We ran r2SCAN on LaCu2AsN in Cmcm and found that its resistivity–mean free path product along the worst axis is 26.3 ×10⁻¹⁶ Ω m².

When Y2Au3Al6 in P-62m is calculated with r2SCAN, the resistivity–mean free path product along the worst axis is 26.3 ×10⁻¹⁶ Ω m².

When BaLaNi2Sb2 in P-3m1 is calculated with r2SCAN+rVV10, the resistivity–mean free path product along the worst axis is 790 ×10⁻¹⁶ Ω m².

When MnZn2CuS4 in I-42m is calculated with r2SCAN, the resistivity–mean free path product along the worst axis is 52.1 ×10⁻¹⁶ Ω m² and the spin polarisation of the current is 100 %.

We ran r2SCAN on IrCa2Ge3 in Fmmm and found that its resistivity–mean free path product along the worst axis is 50.9 ×10⁻¹⁶ Ω m².

We ran r2SCAN on Ba2Rh2Zn in Immm and found that its resistivity–mean free path product along the worst axis is 28.2 ×10⁻¹⁶ Ω m².

When AlCa2SrO in P4/mmm is calculated with r2SCAN, the resistivity–mean free path product along the worst axis is 104 ×10⁻¹⁶ Ω m².

We ran r2SCAN on Rh4ZrLa2Ge3 in P-4m2 and found that its resistivity–mean free path product along the worst axis is 39.1 ×10⁻¹⁶ Ω m².

We ran r2SCAN on Ga2ZnTi3 in P4/mmm and found that its resistivity–mean free path product along the worst axis is 37.7 ×10⁻¹⁶ Ω m².

When SnGaPdBa in R3m is calculated with r2SCAN, the resistivity–mean free path product along the worst axis is 29.8 ×10⁻¹⁶ Ω m².

When Y2NiCu2 in C2/m is calculated with r2SCAN, the resistivity–mean free path product along the worst axis is 22.0 ×10⁻¹⁶ Ω m².

We ran r2SCAN on CoTa5 in C2/m and found that its resistivity–mean free path product along the worst axis is 22.7 ×10⁻¹⁶ Ω m².

When PbAgDy in P63mc is calculated with r2SCAN, the resistivity–mean free path product along the worst axis is 133 ×10⁻¹⁶ Ω m².

When Au4Na4Rb3 in Immm is calculated with r2SCAN, the resistivity–mean free path product along the worst axis is 66.6 ×10⁻¹⁶ Ω m².

We ran r2SCAN on Zn3Au4Mg2 in C2/m and found that its resistivity–mean free path product along the worst axis is 11.4 ×10⁻¹⁶ Ω m².

We ran r2SCAN on Cu6TaZr2 in P6/mmm and found that its resistivity–mean free path product along the worst axis is 17.1 ×10⁻¹⁶ Ω m².

When Ta5Nb2Ni6 in R-3m is calculated with r2SCAN, the resistivity–mean free path product along the worst axis is 15.6 ×10⁻¹⁶ Ω m².

When Mg5Sc4 in I4/mmm is calculated with r2SCAN, the resistivity–mean free path product along the worst axis is 38.4 ×10⁻¹⁶ Ω m².

We ran r2SCAN on PtIrCo6 in P-6m2 and found that its resistivity–mean free path product along the worst axis is 11.6 ×10⁻¹⁶ Ω m² and its spin polarisation of the current is 45 %.

When HfScLa2P4 in P2/m is calculated with r2SCAN, the resistivity–mean free path product along the worst axis is 26.4 ×10⁻¹⁶ Ω m².

When ZrPu2Li3S6 in C2/m is calculated with r2SCAN, the resistivity–mean free path product along the worst axis is 277 ×10⁻¹⁶ Ω m² and the spin polarisation of the current is 100 %.

We ran r2SCAN on VNiZn in Pmmn and found that its resistivity–mean free path product along the worst axis is 26.8 ×10⁻¹⁶ Ω m².

We ran r2SCAN on Ga2RuCa2 in Immm and found that its resistivity–mean free path product along the worst axis is 28.8 ×10⁻¹⁶ Ω m².

We ran r2SCAN on MnIr3 in Cmmm and found that its resistivity–mean free path product along the worst axis is 9.75 ×10⁻¹⁶ Ω m².

When Y2NiPt3In2 in P3m1 is calculated with r2SCAN, the resistivity–mean free path product along the worst axis is 19.6 ×10⁻¹⁶ Ω m².

When RuCr4Nb5 in P4/mmm is calculated with r2SCAN, the resistivity–mean free path product along the worst axis is 15.5 ×10⁻¹⁶ Ω m² and the spin polarisation of the current is -19 %.

When MgB in Fmmm is calculated with r2SCAN, the resistivity–mean free path product along the worst axis is 20.9 ×10⁻¹⁶ Ω m².

When Fe2AlB2 in P4/mbm is calculated with r2SCAN, the resistivity–mean free path product along the worst axis is 42.4 ×10⁻¹⁶ Ω m² and the spin polarisation of the current is 89 %.

When YMg3Pd in P21/m is calculated with r2SCAN, the resistivity–mean free path product along the worst axis is 22.0 ×10⁻¹⁶ Ω m².

When Sc5BiSe4 in Immm is calculated with r2SCAN, the resistivity–mean free path product along the worst axis is 22.4 ×10⁻¹⁶ Ω m².

We ran r2SCAN on Y3ScPt12 in P4/mmm and found that its resistivity–mean free path product along the worst axis is 16.1 ×10⁻¹⁶ Ω m².

When Ga4Cu2Y3 in C2/m is calculated with r2SCAN, the resistivity–mean free path product along the worst axis is 24.2 ×10⁻¹⁶ Ω m².